DFT results

We ran DFT-r2SCAN on Ba2Sb2O7 (P-1) and found that its E_f is -2.12 eV/atom. We ran DFT-r2SCAN on zircon VLuO4 and found that its E_f is -3.25 eV/atom.